At the r2SCAN with spin–orbit coupling level, holes in Sb3SeS3 (P-1) (remark: The undoped crystal's own electrons and holes change the coefficient by 10 μV/K or more up to 10²¹ per cm³ at 300 K, up to 10²¹ at 600 K and up to 10²¹ at 900 K, and the second set's often at heavier doping and lower temperature too. Those values, of which some even have their sign reversed, hang on the overlap, and on giving electrons and holes the same relaxation time. r2SCAN can close a real gap. HSE06 gives these bands no gap) shows a Seebeck coefficient at 900 K (doping 1e+18 per cm³) of -5 μV/K, a Seebeck coefficient at 900 K (doping 1e+19 per cm³) of -5 μV/K, a Seebeck coefficient at 900 K (doping 1e+20 per cm³) of -6 μV/K and a Seebeck coefficient at 900 K (doping 1e+21 per cm³) of -15 μV/K.
At the HSE06 with spin–orbit coupling level, holes in Al4Sb3As (#215) shows a Seebeck coefficient at 900 K (doping 1e+18 per cm³) of 606 μV/K, a Seebeck coefficient at 900 K (doping 1e+19 per cm³) of 410 μV/K, a Seebeck coefficient at 900 K (doping 1e+20 per cm³) of 224 μV/K and a Seebeck coefficient at 900 K (doping 1e+21 per cm³) of 94 μV/K.